hexagonal gallium nitride, N_i-Fe_Ga, charge +2, spin 2, about C1 symmetry, nucleus: Ga with 4 N at 1.93 to 1.97 Å, 3.19 Å from the atom with the most spin
functional: DD-PBE0 on HSE06 geometries
remark: may be spin-contaminated; the isotropic part lacks core polarization
⁶⁹Ga isotropic hyperfine coupling: 9.14 MHz
b(⁶⁹Ga) (axial hf term, A∥ = a + 2b): 1.27 MHz